Calculated properties

α-cristobalite SiO2(101) surface with 4.9 single silanol groups/nm², reaction O-GaEt2* + H → O-GaEt(CH2CH2)* + H2 (hydrogen abstraction by a radical; following O-H* + GaEt3 → O-GaEt2* + C2H6; the grafted Ga is bonded to one O and one OH of the surface), calculated in a cell of 1.63 square nanometers; HSE06-D3(BJ)//r2SCAN+rVV10; lowest unoccupied eigenvalue of the final-state slab (E_vac = 0, any gas-phase product removed) -1.48 eV